DFT results

With B2GP-PLYP-D3(BJ)//ωB97X-D3(BJ), we obtain for the gas-phase dissociation ZrCp(NMe2)3 → Zr(NMe2)3 + Cp (remark: not checked against measurements) a bond dissociation energy at 0 K of 4.31 eV.
Calculations on the gas-phase dissociation Mo(EtCp)(CO)2 → Mo(EtCp)(CO) + CO with ωB97M-V//ωB97X-D3(BJ) (remark: not checked against measurements) yield a bond dissociation energy at 0 K of 1.95 eV.
Calculations on the gas-phase dissociation i-Si4H10 → SiH(SiH3)2 + SiH3 with r2SCAN-D4//ωB97X-D3(BJ) (remark: not checked against measurements) yield a bond dissociation energy at 0 K of 2.92 eV.
With PBE0-D3(BJ)//ωB97X-D3(BJ), we obtain for the gas-phase atomization of WBr to W + Br (remark: not checked against measurements; a ground state's spin is unsure) a bond dissociation energy at 0 K of 3.58 eV.
Calculations on the removal of one oxygen atom from an isolated HCO molecule to leave CH with B2GP-PLYP-D3(BJ)//ωB97X-D3(BJ) (remark: not checked against measurements) yield a bond dissociation energy at 0 K of 8.25 eV.
With PBE0-D3(BJ)//ωB97X-D3(BJ), we obtain for bond scission in a free Ru(C6H6)(C4H6) molecule to form Ru(C4H6) and C6H6 (ligand: butadiene) (remark: not checked against measurements) a bond dissociation energy at 0 K of 2.99 eV.
With CCSD(T)//ωB97X-D3(BJ), we obtain for the gas-phase atomization of AgH to Ag + H (remark: not checked against measurements) a bond dissociation energy at 0 K of 2.29 eV.
Calculations on the removal of one hydrogen atom from an isolated PO2H molecule to leave PO2 with CCSD(T)//ωB97X-D3(BJ) (remark: not checked against measurements) yield a bond dissociation energy at 0 K of 3.44 eV.
Calculations on the removal of one hydrogen atom from an isolated ReO2H molecule to leave ReO2 with CCSD(T)//ωB97X-D3(BJ) (remark: not checked against measurements; a ground state's spin is unsure) yield a bond dissociation energy at 0 K of 3.26 eV.
With r2SCAN-D4//ωB97X-D3(BJ), we obtain for bond scission in a free Pt(CO)2(NH3) molecule to form Pt(CO)(NH3) and CO (remark: not checked against measurements) a bond dissociation energy at 0 K of 0.92 eV.
With CCSD(T)//ωB97X-D3(BJ), we obtain for the gas-phase atomization of AgCl to Ag + Cl (remark: not checked against measurements) a bond dissociation energy at 0 K of 3.13 eV.
With PBE0-D3(BJ)//ωB97X-D3(BJ), we obtain for bond scission in a free CH2FCN molecule to form CH2F and CN (parent molecule: fluoroacetonitrile) (remark: not checked against measurements) a bond dissociation energy at 0 K of 5.05 eV.
Calculations on the removal of one sulfur atom from an isolated OsS3 molecule to leave OsS2 with B2GP-PLYP-D3(BJ)//ωB97X-D3(BJ) (remark: not checked against measurements) yield a bond dissociation energy at 0 K of 5.30 eV.
With B2GP-PLYP-D3(BJ)//ωB97X-D3(BJ), we obtain for bond scission in a free InCl3(AsH3) molecule to form InCl3 and AsH3 (remark: not checked against measurements) a bond dissociation energy at 0 K of 0.70 eV.
Calculations on the gas-phase dissociation AlMeCl → AlMe + Cl with CCSD(T)//ωB97X-D3(BJ) (remark: not checked against measurements) yield a bond dissociation energy at 0 K of 3.55 eV.
With CCSD(T)//ωB97X-D3(BJ), we obtain for the gas-phase dissociation InMe2(OMe) → InMe(OMe) + CH3 (remark: not checked against measurements) a bond dissociation energy at 0 K of 2.65 eV.